Simulation summary

When the reaction CN* → C* + N* on Ru/Si-terminated CsCl-type RuSi(110) precovered with 14.4 Si per nm² (A = 0.97 nm²) is calculated with rev-vdW-DF2 (remark: this method missed its lab check on clean surfaces' barriers; the surface itself rearranges; an adsorbed state may be short-lived; only an estimate, as no saddle converged), the transition-state energy relative to the adsorbed reactant is 1.41 eV.

We ran optB88-vdW//rev-vdW-DF2 on the reaction CH3CH(CH3)OH* → CH3C(CH3)OH* + H* on Mo(110) precovered with 10.7 CO per nm² (1.12 nm² cell) (remark: the same calculation in rev-vdW-DF2 missed its lab check on clean surfaces' barriers; the barrier may be too high, as the path starts above the reactants' lowest state; the layer rearranges into a higher form than its reference, and a lower one may exist; the barrier may be too low, as DFT didn't follow the whole path) and found that its transition-state energy relative to the adsorbed reactant is 1.58 eV and its TS energy vs. gas-phase reactant is 1.22 eV.

When the reaction CH3C(O)2CHC(CH)O* → CH3C(O)2CHC(C)O* + H* on Ir(100) is calculated with rev-vdW-DF2 (remark: this method missed its lab check), the transition-state energy relative to the adsorbed reactant is 0.88 eV.

We ran optB88-vdW//rev-vdW-DF2 on the elementary step Ru(acac)3(ads) → Ru(CH₃C(O)CHC(CH₂)O)(acac)2(ads) + H(ads) on H-precovered Ru(101̄5) (8.9 H/nm²) (1.69 nm² cell, acac: acetylacetonate) (remark: the same calculation in rev-vdW-DF2 missed its lab check on clean surfaces' barriers) and found that its transition-state energy relative to the adsorbed reactant is 0.22 eV, its TS energy vs. gas-phase reactant is -3.27 eV and its ETS(covered) − ETS(clean), both relative to the gas phase is 1.80 eV.

We ran optB88-vdW//rev-vdW-DF2 on the reaction Si3H8* → SiH3SiHSiH3* + H* on Si-terminated PtSi(011) (axes b < a < c) precovered with 3.8 CH2CHCH2 per nm² (A = 1.58 nm²) (remark: the same calculation in rev-vdW-DF2 missed its lab check on clean surfaces' barriers) and found that its transition-state energy relative to the adsorbed reactant is 1.30 eV, its reverse barrier height, Eb,rev, from products at infinite separation on the surface is 2.02 eV, its TS energy vs. gas-phase reactant is 0.64 eV and its ETS(covered) − ETS(clean), both relative to the gas phase is 1.02 eV.

When the reaction SiH3CH3* → CH3* + SiH3* on Si-terminated C54-TiSi2(111) precovered with 10.3 CH3 per nm² (A = 1.36 nm²) is calculated with optB88-vdW//rev-vdW-DF2 (remark: the same calculation in rev-vdW-DF2 missed its lab check on clean surfaces' barriers; the surface itself rearranges; the layer rearranges into a lower form than its reference; the layer has a lower arrangement that the search missed; counts from the reactant's rearranged layer; may include a further rebuilding of the surface; the barrier may be too low, as DFT didn't follow the whole path), the transition-state energy relative to the adsorbed reactant is 2.99 eV.

We ran RPBE//rev-vdW-DF2 on the reaction Sc(acac)2* → Sc(CH3C(O)CHC(CH2)O)(acac)* + H* on Sc/Si-terminated ScSi(010) (axes c < a < b) (acac: acetylacetonate) and found that its transition-state energy relative to the adsorbed reactant is 0.89 eV.

We ran optB88-vdW//rev-vdW-DF2 on the reaction Rh(acac)(cod)* → Rh(cyclo[CH2CH2CHCHCH2CHCHCH])(acac)* + H* on Rh(211) precovered with 11.2 B per nm² (1.78 nm² cell, acac: acetylacetonate, cod: 1,5-cyclooctadiene) (remark: the same calculation in rev-vdW-DF2 missed its lab check on clean surfaces' barriers; the surface itself rearranges; the barrier may be far too high, as the path may not begin at the reactant's lowest pose) and found that its transition-state energy relative to the adsorbed reactant is 1.11 eV.

When the reaction Ni(iPr-dad)2* → Ni(CH3CH(CH3)NCHCHNC(CH3)CH3)(iPr-dad)* + H* on Ni/Si-terminated NiSi(111) precovered with 7.8 Ni per nm² (1.54 nm² cell, iPr-dad: 1,4-diisopropyl-1,4-diazabutadiene) is calculated with RPBE//rev-vdW-DF2 (remark: the barrier may be too high, as the path starts above the reactants' lowest state), the transition-state energy relative to the adsorbed reactant is 1.20 eV and the TS energy vs. gas-phase reactant is 0.99 eV.

We ran r2SCAN+rVV10//rev-vdW-DF2 on the reaction C2H2* → 2 CH* on Al/Co-terminated CoAl(110) precovered with 4.4 CO per nm² (0.91 nm² cell) (remark: the same calculation in rev-vdW-DF2 missed its lab check on clean surfaces' barriers; the energy of spin polarization is rev-vdW-DF2's; the slab's lower magnetic state isn't used) and found that its transition-state energy relative to the adsorbed reactant is 1.84 eV.

We ran optB88-vdW//rev-vdW-DF2 on the dissociation of adsorbed Hf(NH₂)Cl₂ into adsorbed Hf(NH)Cl₂ and H on the Hf/N-terminated HfN(100) surface (remark: the same calculation in rev-vdW-DF2 missed its lab check; the barrier may be too low, as DFT didn't follow the whole path) and found that its transition-state energy relative to the adsorbed reactant is 0.66 eV.

We ran RPBE//rev-vdW-DF2 on fluorine loss from adsorbed SiF₂I₂ (SiF₂I₂* → SiFI₂* + F*) on the Mo/Si-terminated (110) slab of tetragonal MoSi₂ (remark: the barrier may be too low, as DFT didn't follow the whole path) and found that its transition-state energy relative to the adsorbed reactant is 0.71 eV and its TS energy vs. gas-phase reactant is -0.04 eV.

When dissociation of adsorbed AlH₃Cl into AlH₂Cl* and H* on Al-terminated ZrAl₃(110) (D0₂₃ structure) is calculated with RPBE//rev-vdW-DF2, the transition-state energy relative to the adsorbed reactant is 0.07 eV.

When the reaction HfCpCl2* → HfCpCl* + Cl* on Si-terminated HfSi(210) (axes b < c < a) is calculated with r2SCAN+rVV10//rev-vdW-DF2 (remark: the same calculation in rev-vdW-DF2 missed its lab check), the transition-state energy relative to the adsorbed reactant is 0.71 eV.

When the dissociation of adsorbed Al(C₂H₅)₃F into adsorbed Al(C₂H₅)₃ and F on the Al/Ru-terminated RuAl(110) surface is calculated with rev-vdW-DF2 (remark: this method missed its lab check; a bond is so stretched that an adsorbate may be little more than its pieces), the transition-state energy relative to the adsorbed reactant is 0.28 eV.

When loss of one H atom from adsorbed SiHCH₃ to the surface, forming SiCH₃* and H*, on Si-terminated Mo₅Si₃(110) is calculated with r2SCAN+rVV10//rev-vdW-DF2 (remark: the same calculation in rev-vdW-DF2 missed its lab check), the transition-state energy relative to the adsorbed reactant is 0.26 eV.

When the reaction SiClOC(CH3)(CHC(CH3)(O))* → SiOC(CH3)(CHC(CH3)(O))* + Cl* on Co/Si-terminated CoSi2(110) is calculated with optB88-vdW//rev-vdW-DF2 (remark: the same calculation in rev-vdW-DF2 missed its lab check), the transition-state energy relative to the adsorbed reactant is 0.79 eV.

When the decomposition of surface-bound Al(C₂H₅)₃Cl to surface-bound Al(C₂H₅)₂Cl and C₂H₅ on aluminum-terminated NiAl(100) is calculated with rev-vdW-DF2 (remark: this method missed its lab check), the transition-state energy relative to the adsorbed reactant is 0.31 eV.

We ran r2SCAN+rVV10//rev-vdW-DF2 on the elementary step CHCHC* → CHC* + CH* over Al/Cu-terminated η2-CuAl(001) with lattice axes ordered b < c < a (remark: the same calculation in rev-vdW-DF2 missed its lab check; the surface itself rearranges; a much lower path may exist) and found that its transition-state energy relative to the adsorbed reactant is 1.62 eV.

When the dissociation of adsorbed SiHI into adsorbed SiI and H on the Si/Ti-terminated Ti₅Si₃(0001) surface is calculated with optB88-vdW//rev-vdW-DF2 (remark: the same calculation in rev-vdW-DF2 missed its lab check; the program warned about an electronic state), the transition-state energy relative to the adsorbed reactant is 0.91 eV.

When the reaction Cu(hfac)(cod)* → Cu(hfac)* + cod* on Al-terminated θ-CuAl2(001) precovered with 21.9 Cu per nm² (1.83 nm² cell, cod: 1,5-cyclooctadiene, hfac: hexafluoroacetylacetonate) is calculated with optB88-vdW//rev-vdW-DF2 (remark: the same calculation in rev-vdW-DF2 missed its lab check on clean surfaces' barriers; the surface itself rearranges; the layer rearranges into a lower form than its reference; an adsorbed state may be short-lived; it may split as it lands; the barrier may be far too high, as the path may not begin at the reactant's lowest pose; counts from the reactant's rearranged layer; the top may be too high, as its layer is in a higher form than the reactant's; the layer is metastable; only an estimate, as no saddle converged), the transition-state energy relative to the adsorbed reactant is 0.48 eV.

We ran rev-vdW-DF2 on the cleavage of AlI₃* into AlI₂* and I* on the (111) face of Al/Sc-terminated Al₃Sc predosed with 2.5 acac per square nanometre (2.03 nm² cell, acac: acetylacetonate) (remark: this method missed its lab check on clean surfaces' barriers; the layer rearranges into a higher form than its reference, and a lower one may exist; an adsorbed state may be short-lived) and found that its transition-state energy relative to the adsorbed reactant is 0.03 eV.

We ran optB88-vdW//rev-vdW-DF2 on the reaction Al(N(CH3)2)(dmap)* → Al(N(CH3)2)* + dmap* on Al-terminated Ni2Al3(10-11) (dmap: 1-dimethylamino-2-propoxide) (remark: the same calculation in rev-vdW-DF2 missed its lab check) and found that its transition-state energy relative to the adsorbed reactant is 1.92 eV.

When the reaction CH2NCH* → CHNCH* + H* on Pt(111) is calculated with optB88-vdW//rev-vdW-DF2 (remark: the same calculation in rev-vdW-DF2 missed its lab check), the transition-state energy relative to the adsorbed reactant is 0.83 eV.